Calculated properties

Within r2SCAN+rVV10, the (211) surface of MgAl2Te4 in I-4 is found to have a surface formation energy of 0.56 J m-2.
Within DFT-r2SCAN, Ir₂K₆O₉ in P2₁/c, No. 14 is found to have a heat of formation of -1.35 eV atom⁻¹.
Within DFT-r2SCAN, LiSr2Nb5O10 in P21 is found to have a cell volume per atom of 12.8 Å³/atom.
C15b Ni₄MgPr was studied in DFT-r2SCAN, where its elastic shear modulus equals 53 GPa and its E equals 138 GPa.
Zr₃₀In₅CBi₁₈ in P3̄1m, No. 162 was studied in DFT-r2SCAN, where its bulk modulus B equals 100 GPa.
Na₁₅AgC₈N₁₆ in Cm, No. 8 was studied in DFT-r2SCAN, where its total magnetic moment per atom equals 0.00 Bohr magnetons per atom.
Within r2SCAN+rVV10, the (201) surface of Zr15Ag2Hg2Sn in P42/m is found to have a surface formation energy of 2.08 J m-2.
Within r2SCAN+U, NiCu₈Ca₇O₁₆ in Amm2, No. 38 is found to have a decomposition energy (negative if stable) of 52 meV/atom.
Pd6Se in P4/mmm was studied in DFT-r2SCAN, where its bulk modulus B equals 157 GPa.
InSbTe3 in Pnma was studied in r2SCAN+rVV10, where its bulk modulus B equals 23 GPa.
Ba₃O₄ in Cmcm, No. 63 was studied in DFT-r2SCAN, where its ρ equals 5.82 g/cm3, its decomposition energy (negative if stable) equals 15 meV/atom and its cohesive energy Ec equals 4.95 eV atom⁻¹.
Within DFT-r2SCAN, FeReV₃Sb in Amm2, No. 38 is found to have a largest atomic magnetic moment of 2.42 Bohr magnetons, a magnetization of 0.06 T and a modulus of the electron spin polarization P(EF) of 7 %.
Within DFT-HSE06, Sn₁₄RhMg₈BiO₄₀ in P1, No. 1 is found to have a ρ of 5.63 g/cm3.
Within DFT-r2SCAN, Hf₄Lu₂SrS₁₂ in P3̄1m, No. 162 is found to have a cell volume per atom of 25.2 Å³/atom.
Within DFT-r2SCAN, Mo₅TaHTe₈ in P1̄, No. 2 is found to have a ρ of 7.45 g/cm3, a decomposition energy (negative if stable) of 26 meV/atom, a cohesive energy Ec of 4.08 eV atom⁻¹ and a density of states at the Fermi level of 0.37 per eV per atom.
Within DFT-r2SCAN, CoTbSi₃(110) in I4mm, No. 107 (treated as non-magnetic) is found to have an E_vac − EF of 4.23 eV.
Ta₂Hf₃C₅(101̄10) in R3̄m, No. 166 was studied in DFT-r2SCAN, where its Ead (intact NH₃, r2SCAN) equals -0.99 eV.
The (110) surface of CsGaTe2 in I4/mcm was studied in r2SCAN+rVV10 (remark: about 1.3 eV more on a face of like energy), where its VBM depth below vacuum (semi-local functional) equals 2.98 eV and its electron affinity Eea calculated with a semilocal XC functional equals 1.74 eV.
Within DFT-r2SCAN, Y₂LaN₃ in P6₁, No. 169 is found to have an elastic shear modulus of 35 GPa and an E of 96 GPa.
The (100) surface plane of Cd₂Nb₂O₇ (cadmium pyroniobate) in Ima2, No. 46 was studied in DFT-r2SCAN, where its surface formation energy equals 1.22 J m-2.
Within DFT-r2SCAN, TiScMnO₄ in Imma, No. 74 is found to have a largest atomic magnetic moment of 3.99 Bohr magnetons, a magnetization of 0.00 T and a magnetic energy difference ΔE = E_other − EFM (lowest-energy other order) of -33 meV per magnetic atom.
GaFeMn₄BaAs₂ in P4/mmm, No. 123 was studied in DFT-r2SCAN, where its total magnetic moment per atom equals 0.00 Bohr magnetons per atom.
Within DFT-r2SCAN, TaTiN₃ in R3c, No. 161 is found to have a cell volume per atom of 11.0 Å³/atom.
V₆Ca₁₀O₂₅(112̄2) in P6̄, No. 174 was studied in r2SCAN+U, where its surface formation energy equals 0.79 J m-2.